Simulation summary

We ran DFT-PBEsol on the neutral Sn vacancy (VSn) in Hf$_{2}$CSn MAX phase (32 atoms per supercell) (remark: doubtful) and found that its density of states within about 0.4 eV of the Fermi energy is 0.421 states/eV per atom.
We ran DFT-PBEsol on Cd substituting for Cu in half-Heusler MgCuSb [F-43m] (1 in 8) and found that its density of states within about 0.4 eV of the Fermi energy is 0.165 states/eV per atom.
We ran DFT (LDA) on TiSn$_{2}$NbS$_{8}$ [P3m1, no. 156] and found that its density of states within about 0.4 eV of the Fermi energy is 0.236 states/eV per atom.
When the neutral B vacancy (VB) in LaRu$_{2}$Al$_{2}$B [P4/mmm, no. 123] (24 atoms per supercell) is calculated with DFT-r2SCAN, the density of states within about 0.4 eV of the Fermi energy is 0.507 states/eV per atom.
We ran DFT (LDA) on the neutral O interstitial ($\mathrm{O_{i}}$) in face-centered cubic Rh (27 atoms per supercell) and found that its density of states within about 0.4 eV of the Fermi energy is 1.397 states/eV per atom.
When a substitutional N impurity at the C site (NC) in rock-salt TaC [Fm$\bar{3}$m, no. 225] (1 of 16 replaced) is calculated with DFT-PBE, the density of states within about 0.4 eV of the Fermi energy is 0.293 states/eV per atom.
When Ru$_{2}$TaNbO$_{8}$ [Immm, no. 71] is calculated with DFT-PBEsol, the density of states within about 0.4 eV of the Fermi energy is 0.645 states/eV per atom and the enthalpy of mixing ΔH$_{mix}$ from the Cmmm end members RuNbO$_{4}$ and RuTaO$_{4}$ is -0.389 meV atom⁻¹.
When the neutral C interstitial ($\mathrm{C_{i}}$) in AgPb [Pm$\bar{3}$m, no. 221] (32 atoms per supercell) is calculated with DFT-PBE, the density of states within about 0.4 eV of the Fermi energy is 0.410 states/eV per atom.
When Ga substituting for Zn in ZnAl2 [P-3m1] (under -3% of biaxial strain in the (0001) plane ({111} on the underlying cubic axes), 1 in 9) is calculated with LAK (remark: doubtful), the density of states within about 0.4 eV of the Fermi energy is 0.309 states/eV per atom.
When the neutral Al vacancy (VAl) (next to 11 Al and 1 Cu) in CuAl$_{6}$ [C2/m, no. 12] (28 atoms per supercell) is calculated with DFT (LDA), the density of states within about 0.4 eV of the Fermi energy is 0.387 states/eV per atom.
We ran DFT-PBE on Mn$_{2}$InB$_{2}$ [Cmmm, no. 65] and found that its density of states within about 0.4 eV of the Fermi energy is 0.748 states/eV per atom.
When In substituting for Sn in SnCdSeTe [R3m] (1 in 7) is calculated with rVV10, the density of states within about 0.4 eV of the Fermi energy is 0.220 states/eV per atom.